formula, space group, functional, remark, formation energy referenced to the Pmmn phases of NaCN and KCN [meV/atom]
KNa3C4N4, Fmm2, HSE06 hybrid DFT, doubtful: it includes the strain energy of another functional's geometry, 9.073
ordered K0.5Na0.5CN, C2/c, DFT-LDA, doubtful: it includes the strain energy of another functional's geometry, -2.420